crystal  space group  functional  result
rhombohedral Mn$_{3}$PdO$_{8}$  R$\bar{3}$m  r2SCAN+U+rVV10  average vibrational frequency of the manganese atoms 330 cm^-1; average vibrational frequency of the palladium atoms 270 cm^-1; average vibrational frequency of the oxygen atoms 498 cm^-1
tetragonal Li$_{2}$U$_{3}$O$_{7}$(PO$_{4}$)$_{2}$  I4$_{1}$/amd  r²SCAN  average vibrational frequency of the lithium atoms 370 cm^-1; average vibrational frequency of the uranium atoms 149 cm^-1; average vibrational frequency of the phosphorus atoms 638 cm^-1; average vibrational frequency of the oxygen atoms 448 cm^-1
tetragonal LiZnPSe$_{4}$  I$\bar{4}$  r2SCAN+rVV10  average vibrational frequency of the lithium atoms 325 cm^-1; average vibrational frequency of the zinc atoms 145 cm^-1; average vibrational frequency of the phosphorus atoms 375 cm^-1; average vibrational frequency of the selenium atoms 141 cm^-1
monoclinic fergusonite-type holmium orthoniobate  -  r²SCAN  average vibrational frequency of the holmium atoms 136 cm^-1; average vibrational frequency of the niobium atoms 266 cm^-1; average vibrational frequency of the oxygen atoms 447 cm^-1
orthorhombic Hf(SO$_{4}$)$_{2}$·4H$_{2}$O  Fddd  r2SCAN+rVV10  average vibrational frequency of the hafnium atoms 151 cm^-1; average vibrational frequency of the hydrogen atoms 1658 cm^-1; average vibrational frequency of the sulfur atoms 693 cm^-1; average vibrational frequency of the oxygen atoms 501 cm^-1
cubic Ba$_{2}$AuBi  Fm$\bar{3}$m  r2SCAN+rVV10  average vibrational frequency of the barium atoms 73 cm^-1; average vibrational frequency of the gold atoms 32 cm^-1; average vibrational frequency of the bismuth atoms 67 cm^-1
orthorhombic NaScCl$_{4}$  Pbcn  r2SCAN+rVV10  average vibrational frequency of the sodium atoms 152 cm^-1; average vibrational frequency of the scandium atoms 230 cm^-1; average vibrational frequency of the chlorine atoms 164 cm^-1
triclinic Mn$_{2}$FeWO$_{6}$  P1  r2SCAN+U  average vibrational frequency of the manganese atoms 185 cm^-1; average vibrational frequency of the iron atoms 195 cm^-1; average vibrational frequency of the tungsten atoms 181 cm^-1; average vibrational frequency of the oxygen atoms 424 cm^-1
SrZnMn(PO4)2  P-1  r2SCAN+U  average vibrational frequency of the strontium atoms 123 cm^-1; average vibrational frequency of the zinc atoms 177 cm^-1; average vibrational frequency of the manganese atoms 193 cm^-1; average vibrational frequency of the phosphorus atoms 636 cm^-1; average vibrational frequency of the oxygen atoms 501 cm^-1
tetragonal MnInAlS$_{4}$  I$\bar{4}$  r²SCAN  average vibrational frequency of the manganese atoms 161 cm^-1; average vibrational frequency of the indium atoms 124 cm^-1; average vibrational frequency of the aluminum atoms 326 cm^-1; average vibrational frequency of the sulfur atoms 250 cm^-1
orthorhombic TaOF$_{3}$ (tantalum oxide trifluoride)  Cmcm  r2SCAN+rVV10  average vibrational frequency of the tantalum atoms 195 cm^-1; average vibrational frequency of the oxygen atoms 467 cm^-1; average vibrational frequency of the fluorine atoms 318 cm^-1
tetragonal In$_{5}$GaS$_{8}$  I$\bar{4}$  r²SCAN  average vibrational frequency of the indium atoms 102 cm^-1; average vibrational frequency of the gallium atoms 162 cm^-1; average vibrational frequency of the sulfur atoms 205 cm^-1
monoclinic Sr$_{2}$CrPaS$_{6}$  P2$_{1}$/c  r²SCAN  average vibrational frequency of the strontium atoms 102 cm^-1; average vibrational frequency of the chromium atoms 214 cm^-1; average vibrational frequency of the protactinium atoms 122 cm^-1; average vibrational frequency of the sulfur atoms 220 cm^-1
tetragonal Ti$_{2}$Ni$_{2}$SnSb  I$\bar{4}$2d  r²SCAN  average vibrational frequency of the titanium atoms 212 cm^-1; average vibrational frequency of the nickel atoms 194 cm^-1; average vibrational frequency of the tin atoms 149 cm^-1; average vibrational frequency of the antimony atoms 149 cm^-1
PbSO3  P21/m  r²SCAN  average vibrational frequency of the lead atoms 63 cm^-1; average vibrational frequency of the sulfur atoms 498 cm^-1; average vibrational frequency of the oxygen atoms 415 cm^-1
KAlP4O12  C2/m  r²SCAN  average vibrational frequency of the potassium atoms 107 cm^-1; average vibrational frequency of the aluminum atoms 415 cm^-1; average vibrational frequency of the phosphorus atoms 650 cm^-1; average vibrational frequency of the oxygen atoms 546 cm^-1
cubic Nb$_{3}$Cr$_{3}$C  Fd$\bar{3}$m  r²SCAN  average vibrational frequency of the niobium atoms 195 cm^-1; average vibrational frequency of the chromium atoms 236 cm^-1; average vibrational frequency of the carbon atoms 610 cm^-1
CaMgSn  P4/nmm  r²SCAN  average vibrational frequency of the calcium atoms 139 cm^-1; average vibrational frequency of the magnesium atoms 213 cm^-1; average vibrational frequency of the tin atoms 100 cm^-1
tetragonal Hg$_{2}$GeSiAs$_{4}$  I$\bar{4}$  r2SCAN+rVV10  average vibrational frequency of the mercury atoms 63 cm^-1; average vibrational frequency of the germanium atoms 184 cm^-1; average vibrational frequency of the silicon atoms 326 cm^-1; average vibrational frequency of the arsenic atoms 175 cm^-1
trigonal Ba$_{2}$HOBr  P3m1  r2SCAN+rVV10  average vibrational frequency of the barium atoms 97 cm^-1; average vibrational frequency of the oxygen atoms 275 cm^-1; average vibrational frequency of the hydrogen atoms 830 cm^-1; average vibrational frequency of the bromine atoms 88 cm^-1
cubic Ni$_{2}$TaAl  Fm$\bar{3}$m  r²SCAN  average vibrational frequency of the nickel atoms 134 cm^-1; average vibrational frequency of the tantalum atoms 132 cm^-1; average vibrational frequency of the aluminum atoms 299 cm^-1
TiSn6F16  C2/c  r2SCAN+rVV10  average vibrational frequency of the titanium atoms 357 cm^-1; average vibrational frequency of the tin atoms 116 cm^-1; average vibrational frequency of the fluorine atoms 251 cm^-1
monoclinic CaYCuTe$_{3}$  P2$_{1}$/m  r2SCAN+rVV10  average vibrational frequency of the calcium atoms 147 cm^-1; average vibrational frequency of the yttrium atoms 135 cm^-1; average vibrational frequency of the copper atoms 101 cm^-1; average vibrational frequency of the tellurium atoms 103 cm^-1
rhombohedral Ti$_{2}$In$_{2}$N  R$\bar{3}$m  r²SCAN  average vibrational frequency of the titanium atoms 247 cm^-1; average vibrational frequency of the indium atoms 111 cm^-1; average vibrational frequency of the nitrogen atoms 500 cm^-1
hexagonal Nd$_{3}$CuSiS$_{7}$  P6$_{3}$  r²SCAN  average vibrational frequency of the neodymium atoms 109 cm^-1; average vibrational frequency of the copper atoms 143 cm^-1; average vibrational frequency of the silicon atoms 396 cm^-1; average vibrational frequency of the sulfur atoms 250 cm^-1
WNbCa2N5  #36  r²SCAN  average vibrational frequency of the calcium atoms 209 cm^-1; average vibrational frequency of the niobium atoms 225 cm^-1; average vibrational frequency of the tungsten atoms 191 cm^-1; average vibrational frequency of the nitrogen atoms 508 cm^-1
USr3S6  #167  r2SCAN+rVV10  average vibrational frequency of the strontium atoms 108 cm^-1; average vibrational frequency of the uranium atoms 131 cm^-1; average vibrational frequency of the sulfur atoms 209 cm^-1
NaNiAsO4  R-3  r2SCAN+U  average vibrational frequency of the sodium atoms 143 cm^-1; average vibrational frequency of the nickel atoms 229 cm^-1; average vibrational frequency of the arsenic atoms 331 cm^-1; average vibrational frequency of the oxygen atoms 457 cm^-1
trigonal GaSiS$_{3}$  P$\bar{3}$1m  r2SCAN+rVV10  average vibrational frequency of the gallium atoms 136 cm^-1; average vibrational frequency of the silicon atoms 397 cm^-1; average vibrational frequency of the sulfur atoms 257 cm^-1
G-phase Sc$_{6}$Ni$_{7}$Al$_{16}$  -  r²SCAN  average vibrational frequency of the scandium atoms 198 cm^-1; average vibrational frequency of the nickel atoms 168 cm^-1; average vibrational frequency of the aluminum atoms 286 cm^-1
monoclinic CrVS$_{3}$  P2$_{1}$/m  r²SCAN  average vibrational frequency of the chromium atoms 230 cm^-1; average vibrational frequency of the vanadium atoms 219 cm^-1; average vibrational frequency of the sulfur atoms 269 cm^-1
rhombohedral ZnPdF$_{6}$  R$\bar{3}$  r²SCAN  average vibrational frequency of the zinc atoms 186 cm^-1; average vibrational frequency of the palladium atoms 279 cm^-1; average vibrational frequency of the fluorine atoms 324 cm^-1